rev-vdW-DF2 gives CHCHCHCHCH* + O* → CHCHCCHCH* + OH* on Ni(111) a breaking C-H bond distance at the TS of 1.41 Å, a length of the forming H-O bond in the transition state of 1.30 Å, a ν‡ (magnitude of the imaginary frequency, fixed slab) of 1493 1/cm, a net atomic Bader charges summed over the adsorbate in the transition state of -1.61 e and a ZPVE correction to the forward barrier height of -0.16 eV.